Calculated properties

Crystal  System  Method  Remark  Et − Ev (+3/+2), a-In2O3 [eV]
Ge on In's site near the interface of amorphous HfO2 on amorphous In2O3  3.1 Å into the amorphous In2O3 from interface 1  TASK  one site in one model; a metastable level in HSE06; the glass itself may hold the carrier; includes a wider rearrangement of the stack; involves a charge at which the stack's own anions bond to each other; the same calculation in HSE06 missed its lab check  0.94